DFT results

| Crystal | Symmetry | Theory | Perceptual lightness L* | CIELAB a* | Yellowness (b*) | C*ab |
|---|---|---|---|---|---|---|
| barium platinum antimonide (BaPt2Sb2) | C2/m | DFT (r2SCAN) | 72 | 3 | 8 | 8 |
| PdCu3 intermetallic | I4/mmm | DFT (r2SCAN) | 83 | 1 | 6 | 6 |
| MgRhGa2 | Cmcm | DFT (r2SCAN) | 75 | 1 | -2 | 2 |
| Sr2Ag4In5 intermetallic | Fmmm | DFT (r2SCAN) | 83 | -1 | 1 | 2 |
| Y5Si3H | P6_3/mcm | DFT (r2SCAN) | 72 | -1 | -3 | 3 |
| YZr3Al8 | P3m1 | DFT (r2SCAN) | 79 | 0.00 | 1 | 1 |
| Ag5Au6Ga intermetallic | Immm | DFT (r2SCAN) | 90 | 0.00 | 20 | 20 |
| Ta2Fe3Ir intermetallic | P6_3/mmc | DFT (r2SCAN) | 82 | -2 | 6 | 6 |
| zirconium ruthenium antimonide (Zr6RuSb2) | P-62m | DFT (r2SCAN) | 77 | 0.00 | 4 | 4 |
| Mg8Rh intermetallic | I4/mmm | DFT (r2SCAN) | 90 | -1 | 0.00 | 1 |
| LaZr2Cu intermetallic | P4mm | DFT (r2SCAN) | 82 | 2 | 3 | 4 |
| Ag7Zn4Al intermetallic | C2/m | DFT (r2SCAN) | 86 | 3 | 5 | 5 |
| molybdenum cobalt nitride (Mo3Co2N) | P4_132 | DFT (r2SCAN) | 83 | 0.00 | 2 | 2 |
| magnesium palladium telluride (Mg2Pd9Te) | P4/mmm | DFT (r2SCAN) | 83 | -3 | 2 | 3 |
| LuNi4Au intermetallic | F-43m | DFT (r2SCAN) | 84 | -1 | 6 | 6 |
| hafnium nickel silicide (Hf3NiSi3) | C2/m | DFT (r2SCAN) | 75 | 0.00 | 4 | 4 |
| SrIr2PdGa4 intermetallic | R-3m | DFT (r2SCAN) | 80 | 1 | 10 | 11 |
| Y3Au4Sn4 intermetallic | Immm | DFT (r2SCAN) | 77 | 2 | -1 | 2 |
| magnesium nickel boride (MgNi12B5) | Immm | DFT (r2SCAN) | 81 | 1 | 2 | 2 |
| Sc3TiPt4 intermetallic | I4/mmm | DFT (r2SCAN) | 78 | 6 | 42 | 42 |
| CaZnSi | Pnma | DFT (r2SCAN) | 78 | -3 | -3 | 4 |
| Zr2NiPd intermetallic | Amm2 | DFT (r2SCAN) | 77 | -1 | 3 | 3 |
| barium zinc gallium silicide (BaZnGa2Si) | Imm2 | DFT (r2SCAN) | 79 | -1 | -6 | 6 |
| Ti4GeC2S | P-6m2 | DFT (r2SCAN) | 77 | -1 | 8 | 9 |